Simulation summary

A nanosheet of SrH2S2 (two monolayers in the same orientation, hydrogen above sulfur) was studied in PET-OMAD-S+D3(BJ) (machine-learned potential), where its adhesion energy between the two layers equals 0.378 J m⁻².
Within r2SCAN+rVV10, a sheet of Pb2Bi2S5 (two layers, parallel, S over Bi) is found to have an adhesion energy between the two layers of 0.270 J m⁻².
A nanosheet of NbS2H (two monolayers in the same orientation, sulfur above hydrogen) was studied in r2SCAN+D3(BJ), where its adhesion energy between the two layers equals 0.401 J m⁻².
A nanosheet of InGaSSe2 (two monolayers stacked with a 180° twist, selenium above indium) was studied in r2SCAN+D3(BJ), where its adhesion energy between the two layers equals 0.276 J m⁻².
Within r2SCAN+rVV10, a nanosheet of SnGeTe2 (bilayer, twist angle 180°, Sn above subsurface Te) is found to have an adhesion energy between the two layers of 0.330 J m⁻².
Within r2SCAN+D3(BJ), a nanosheet of Ag2BrI (180°-twisted bilayer with I in the hollow position) is found to have an adhesion energy between the two layers of 0.234 J m⁻².
Within rVV10, a nanosheet of GeP (germanium phosphide) (parallel-stacked bilayer with P directly above non-interfacial P) is found to have an adhesion energy between the two layers of 0.378 J m⁻².
A nanosheet of GaAlSeS (bilayer, 180° twist, Se on top of Se) was studied in PET-MAD-S 1.6+D3(BJ) (machine-learned potential), where its adhesion energy between the two layers equals 0.304 J m⁻².
A sheet of SiS2 (two layers, parallel, S over S) was studied in r2SCAN+D4, where its adhesion energy between the two layers equals 0.155 J m⁻².
Within r2SCAN+D4, a nanosheet of Mg2Ga2S5 (parallel bilayer, S-on-S stacking) is found to have an adhesion energy between the two layers of 0.146 J m⁻².
A sheet of Sc2Se3 (two layers, parallel, Se over a deeper Se) was studied in PET-MAD-S 1.6+D3(BJ) (machine-learned potential), where its adhesion energy between the two layers equals 0.343 J m⁻².
Within r2SCAN+D3(BJ), a nanosheet of SiP (silicon phosphide) (two monolayers stacked with a 180° twist, phosphorus above silicon) is found to have an adhesion energy between the two layers of 0.295 J m⁻².
A nanosheet of ZnSnO3 (zinc metastannate) (two monolayers stacked with a 180° twist, oxygen above deeper-lying oxygen) was studied in rev-vdW-DF2, where its adhesion energy between the two layers equals 0.260 J m⁻².
A sheet of SnAt2 (two layers, turned 180°, At over Sn) was studied in DFT-LDA, where its adhesion energy between the two layers equals 0.148 J m⁻².
A nanosheet of BSe (boron monoselenide) (180°-twisted bilayer with Se in the hollow position) was studied in PET-OMAD-S+D3(BJ) (machine-learned potential), where its adhesion energy between the two layers equals 0.506 J m⁻².
Within rVV10, a nanosheet of SnHgSe2 (two monolayers stacked with a 180° twist, selenium above tin) is found to have an adhesion energy between the two layers of 0.337 J m⁻².
Within PET-OMat-S+D3(BJ) (machine-learned potential), a nanosheet of Ca2In2S5 (bilayer, 180° twist, S on top of S) is found to have an adhesion energy between the two layers of 0.161 J m⁻².
Within SevenNet-0+D3(BJ) (machine-learned potential), a nanosheet of GaTeSiAs (two monolayers stacked with a 180° twist, tellurium above arsenic) is found to have an adhesion energy between the two layers of 0.226 J m⁻².
Within r2SCAN+D3(BJ), a nanosheet of PbZnSeTe (two monolayers in the same orientation, selenium above zinc) is found to have an adhesion energy between the two layers of 0.259 J m⁻².
Within DFT-LDA, a nanosheet of In2SeS (bilayer, 0° twist, S at the hollow site) is found to have an adhesion energy between the two layers of 0.162 J m⁻².
Within PET-MAD-S 1.6+D3(BJ) (machine-learned potential), a sheet of Po2Bi2S (two layers, parallel, Po over Bi) is found to have an adhesion energy between the two layers of 0.302 J m⁻².